When hexagonal WC [P-6m2, hexagonal] (WC-type, equibiaxial tensile strain in the (10-10) plane, relaxed along the plane normal) is calculated with RPBE, the mean in-plane Cauchy stress at a biaxial strain of 0.8% is 6.60 GPa, the mean in-plane Cauchy stress at a biaxial strain of 2% is 15.8 GPa, the mean in-plane Cauchy stress at a biaxial strain of 4% is 29.2 GPa, the mean in-plane Cauchy stress at a biaxial strain of 6% is 40.2 GPa, the mean in-plane Cauchy stress at a biaxial strain of 8% is 49.0 GPa and the mean in-plane Cauchy stress at a biaxial strain of 10% is 55.5 GPa.

When tetragonal NbAl3 [I4/mmm, tetragonal] (D0₂₂ lattice under equibiaxial tension in (110), out-of-plane stress relaxed) is calculated with RPBE, the mean in-plane Cauchy stress at a biaxial strain of 0.8% is 2.39 GPa, the mean in-plane Cauchy stress at a biaxial strain of 2% is 5.66 GPa, the mean in-plane Cauchy stress at a biaxial strain of 4% is 10.2 GPa, the mean in-plane Cauchy stress at a biaxial strain of 6% is 13.9 GPa, the mean in-plane Cauchy stress at a biaxial strain of 8% is 16.6 GPa and the mean in-plane Cauchy stress at a biaxial strain of 10% is 18.8 GPa.